Within scalar-relativistic r2SCAN, an isolated neutral Sb–Ta atom pair (sign convention: + for a positive Ta end, state: lowest found) is found to have a dipole moment (0.9 Å apart) of 4.97 D, a dipole moment (1 Å apart) of 4.76 D, a dipole moment (1.1 Å apart) of 1.71 D, a dipole moment (1.2 Å apart) of 1.67 D, a dipole moment (1.3 Å apart) of 0.08 D and a dipole moment (1.4 Å apart) of -0.17 D.